We ran transition-state theory on r²SCAN+rVV10 on the reaction Si-H* + Ru(EtCp)2 → Si-Ru(EtCp)* + EtCpH (Ru(EtCp)2 = bis(ethylcyclopentadienyl)ruthenium) on 4H-SiC(0001) slab with every top-layer silicon atom terminated by one hydrogen atom (10 Pa gas pressure, 0.98 nm² cell) (remark: this method missed its lab check on sticking probabilities; a lower path may exist; crowded by its periodic images; on the hexagonally stacked one of this polytype's two terraces; the saddle covers only part of the step; the saddle may be that of another motion) and found that its Arrhenius activation energy of the reaction from the adsorbed state (250 °C) is 3.39 eV, its log10 of the prefactor of the reaction from the adsorbed state in s⁻¹ (250 °C) is 12.6 and its log10 of the rate constant of the reaction from the adsorbed state in s⁻¹ (250 °C) is -20.0.
When the reaction O-H* + SiHCl3 → O-SiHCl2* + HCl on amorphous SiO2 with 4.1 OH per nm² (1.45 nm² cell, gas at 10 Pa) is calculated with transition-state theory on HSE06-D3(BJ)//r²SCAN+rVV10 (remark: r2SCAN+rVV10 missed its lab check on sticking probabilities; one patch of a glass that a learned potential made; the adsorbed and transition states count from slightly different forms of the surface; the reference surface relaxed to a lower form; the slab has a lower form), the Arrhenius activation energy of the reaction from the adsorbed state (250 °C) is 0.86 eV and the log10 of the rate constant of the reaction from the adsorbed state in s⁻¹ (250 °C) is 2.0.